## 3-layer stack of BN in Ab Ca Ab stacking, stacking written from the bottom layer up, anion sites capitalized
DFT (LDA) results
remark: not checked against measurements
valence band maximum relative to the vacuum above: -6.031 eV
conduction band minimum relative to the vacuum above: -1.754 eV